First-principles data

## Cd<sub>2</sub>P<sub>3</sub>I (space group C2/c)
r2SCAN+SOC results
conductivity-to-relaxation-time ratio (undoped, most conductive direction, 900 K): 0.0018 ×10¹⁸ per Ω m s
undoped conductivity-to-relaxation-time ratio in the second most conductive principal direction at 900 K: 0.0014 ×10¹⁸ per Ω m s
undoped σ/τ along the least conducting axis at 900 K: 0.0010 ×10¹⁸ per Ω m s

## Sr<sub>3</sub>Al<sub>2</sub>Ge<sub>2</sub> (space group Immm)
HSE06+SOC results
undoped electrical conductivity over relaxation time along the c axis at 300 K: 12 ×10¹⁸ per Ω m s
undoped electrical conductivity over relaxation time along the c axis at 600 K: 12 ×10¹⁸ per Ω m s
undoped electrical conductivity over relaxation time along the c axis at 900 K: 12 ×10¹⁸ per Ω m s

## CaBiCuS<sub>3</sub> (space group P2<sub>1</sub>/m)
r2SCAN+SOC results
remark: The undoped crystal's own electrons and holes change the coefficient by 10 μV/K or more up to 10¹⁹ per cm³ at 600 K and up to 10²⁰ at 900 K, and the second set's often at heavier doping and lower temperature too. Those values, of which some even have their sign reversed, hang on the gap, and on giving electrons and holes the same relaxation time. r2SCAN usually makes a gap too narrow. HSE06 gives these bands a gap of 1.22 eV
σ/τ at zero doping and T = 300 K: 7.7e-05 ×10¹⁸ per Ω m s
σ/τ at zero doping and T = 600 K: 0.042 ×10¹⁸ per Ω m s
σ/τ at zero doping and T = 900 K: 0.36 ×10¹⁸ per Ω m s

## Cu2CdGeSeS3 (space group Cm)
r2SCAN+SOC results
remark: The undoped crystal's own electrons and holes change the coefficient by 10 μV/K or more up to 10¹⁸ per cm³ at 600 K and up to 10¹⁹ at 900 K, and the second set's often at heavier doping and lower temperature too. Those values, of which some even have their sign reversed, hang on the gap, and on giving electrons and holes the same relaxation time. r2SCAN usually makes a gap too narrow. HSE06 gives these bands a gap of 1.40 eV
σ/τ at zero doping and T = 600 K: 0.016 ×10¹⁸ per Ω m s
σ/τ at zero doping and T = 900 K: 0.21 ×10¹⁸ per Ω m s